According to r2SCAN, RuAcGe [P4/nmm, #129] has a net spin moment of 0.0 μ_B/atom.
At the r2SCAN level, Ir3Ru9Pr5CsSi10Sb2 [Pmm2, #25] shows a G of 64 GPa and a Young's modulus (Y) of 157 GPa.
According to r²SCAN+rVV10, Cs2C14Te3 [P1] has a formation energy per atom of -0.2 eV/atom.
At the r²SCAN+rVV10 level, LiCaV3MoO12 [C2/m] shows a formation energy per atom of -2.6 eV/atom.
At the r2SCAN level, CdK2O2 [P21/c, #14] shows a net spin moment of 0.0 μ_B/atom.
At the r2SCAN level, the dilute limit of Cu doping in NbTa2C3 [Immm, #71] shows a solution energy of Cu of 2.49 eV, a dissolution energy of copper at saturation of 2.49 eV, a relaxation volume of the Cu solute of -0.8 Å^3 and an excess of the dissolution enthalpy at saturation over its element-referenced value of 0.00 eV.
At the r²SCAN+U+rVV10 level, TiGe2F8 [C2/c, #15] shows a net spin moment of 0.0 μ_B/atom.
According to r2SCAN, Cd2Cu2MnTi2 [I4/mmm, #139] (remark: the magnetic order is undecided) has a net spin moment of 0.0 μ_B/atom.
At the HSE06 level, HgSi2O4 [R-3m, #166] shows a net spin moment of 0.0 μ_B/atom.
According to r²SCAN+U, Cs7Mo3O13 [P21/m] has a formation energy per atom of -2.1 eV/atom.
At the r2SCAN level, TiCa2GeO6 [P21/c, #14] shows a formation energy per atom of -3.0 eV/atom.
At the the study of doping limits (r²SCAN, against HSE06's band edges) level, LiNdTi2O6 [Pmc21] shows an n-type Fermi-level limit below EC of 0.36 eV and a VBM-referenced Fermi energy at the hole-doping limit of 2.31 eV.
According to r²SCANh, SrBi12Sc10HfO36 [P1] has an average volume per atom of 14 Å3/atom.
At the r2SCAN level, V2Zn3O8 [Cmce, #64] shows a mass density of 4.91 g/cm³, an energy above the convex hull of competing phases of 0 meV/atom and an E_coh of 4.96 eV/atom. Measurements on it find a density of 5000 kg/m³, or 5 g/cm³.
According to r2SCAN, Sc15Zr21B4C36 [P4/mmm] has a computed VBM–CBM gap of 0.0 eV.
At the r2SCAN level, HfGe4O10 [C2/m, #12] shows an energy above the convex hull of competing phases of 82 meV/atom.